Calculated properties

r2SCAN meta-GGA run on β-Si₃N₄, titanium substitutional on silicon next to a phosphorus substitutional on silicon, charge +1, atom: N with 1 P at 1.62 Å, 1 Si at 1.75 Å and 1 Ti at 1.94 Å, 1.6 Å from the defect finished: QTAIM atomic charge of N in the ground state = -2.06 e, Bader charge difference Δq of N (defective minus pristine crystal) = 0.25 e
r²SCAN on r²SCAN+rVV10 geometries run on clean (101̄0)-oriented AlN surface, surface N atom (bonded to 3 Al, and to Ti of the adsorbate; 0.1 Å above the adsorbate-free surface's top heavy atom) beside the adsorbed product of the step TiCl4 → TiCl3* + Cl*, coverage 1.08 per nm² (remark: the product may have lower forms) finished: atoms-in-molecules (AIM) charge on N in the ground state = -2.21 e, final-state partial charge on N from Bader analysis, including the charge of the core hole = -1.69 e
r²SCAN on r²SCAN+rVV10 geometries run on clean (100)-oriented TiN surface, surface N atom (bonded to 5 Ti, and to Ga of the adsorbate; 0.1 Å below the adsorbate-free surface's top heavy atom) beside the adsorbed product of the step GaMe3 → GaMe2* + Me*, coverage 0.86 per nm² (remark: the program warned about the relaxation's electronic state; the product may have lower forms) finished: atoms-in-molecules (AIM) charge on N in the ground state = -1.75 e, final-state partial charge on N from Bader analysis, including the charge of the core hole = -1.48 e
r²SCAN on r²SCAN+rVV10 geometries run on clean amorphous Al₂O₃, N atom (in C4H12NSi; bonded to 2 C and Si, and to Al of the surface) of reacted SiMe3(NMe2) (split into C4H12NSi (on Al and O) and CH3 (on Al)), coverage 0.90 per nm² (remark: one small patch, and a learned potential made the glass; other products may be lower) finished: atoms-in-molecules (AIM) charge on N in the ground state = -1.55 e, final-state partial charge on N from Bader analysis, including the charge of the core hole = -1.34 e, adsorbate Bader electron gain in the core-hole state (overstates charge transfer) = 0.12
r2SCAN meta-GGA run on wurtzite GaN, rhenium substitutional on gallium, charge 0 finished: ⟨q_Bader⟩ over 3 N atoms at 2.0 Å from the defect centre = -1.52 e, Bader partial charge q on one nitrogen atom lying 2.1 Å from the defect center = -1.52 e, Bader partial charge q on one nitrogen atom lying 3.0 Å from the defect center = -1.61 e, ⟨q_Bader⟩ over 3 Ga atoms at 3.1 Å from the defect centre = 1.61 e, ⟨q_Bader⟩ over 6 Ga atoms at 3.2 Å from the defect centre = 1.60 e, ⟨q_Bader⟩ over 2 Ga atoms at 3.3 Å from the defect centre = 1.61 e
r²SCAN on r²SCAN+rVV10 geometries run on Si(111) with a full monolayer of CH₃ in on-top sites, N atom (in N2O; bonded to N, and to C of the surface) of reacted N2O (turned into CH3N2O (with CH3 from the slab, on Si)), coverage 0.87 per nm² (remark: other products may be lower) finished: atoms-in-molecules (AIM) charge on N in the ground state = -0.40 e
r²SCAN on r²SCAN+rVV10 geometries run on clean Cu(111), N atom (bonded to 2 C and Ge, and to Cu of the surface) of intact adsorbed Ge(NMe2)4, coverage 1.14 per nm² finished: atoms-in-molecules (AIM) charge on N in the ground state = -1.21 e
r2SCAN meta-GGA run on amorphous HfO2 between TiN(001) electrodes, added N atom (bonded to 3 Hf at 2.01 to 2.21 Å and 1 Ti at 2.37 Å; 2.4 Å into the amorphous HfO2 from the electrode's outer plane) at N on O's site (2.4 Å into the amorphous HfO2 from the electrode's outer plane) in a stack (remark: one small model of the interface; the stack has a lower, rebuilt form; includes a wider rearrangement of the stack) finished: nitrogen net charge from Bader partitioning of the ground-state density = -1.73 e, electron gain on the core-hole atom in bands within about 1 eV of the Fermi level = 0.00